Computed values

hexagonal NiRu3 (P63/mmc), (20-21) surface plane, no spin by DFT-r2SCAN → work function φ 4.98 eV
orthorhombic Sc3GeS2 (Immm), (010) surface plane by DFT-r2SCAN → work function φ 3.25 eV
CsCl-type GdAl (Pm-3m), (110) surface plane by DFT-r2SCAN → work function φ 3.60 eV
hexagonal SrZnGa (P63/mmc), (10-12) surface plane by DFT-r2SCAN → work function φ 3.36 eV
Bi3S4 (R-3m), (0001) surface by r2SCAN+rVV10 → work function φ 4.84 eV
monoclinic Sc2ZnSi2 (C2/m), (20-1) surface plane by DFT-r2SCAN → work function φ 3.31 eV
rhombohedral Sc4ZnAl3 (R-3m), (10-17) surface plane by DFT-r2SCAN → work function φ 3.45 eV
monoclinic Sc5AsSe5 (C2/m), (101) surface plane by r2SCAN+rVV10 → work function φ 3.65 eV
orthorhombic Mg5NiPt6 (Immm), (101) surface plane by DFT-r2SCAN → work function φ 3.95 eV
orthorhombic V3Cr2B6 (Cmmm), (111) surface plane, no spin by DFT-r2SCAN → work function φ 4.83 eV
tetragonal Hf2Ni2Rh4B (I4/mmm), (213) surface plane by DFT-r2SCAN → work function φ 4.44 eV
Mo5Mn (P4/mmm), (112) surface by DFT-r2SCAN → work function φ 3.81 eV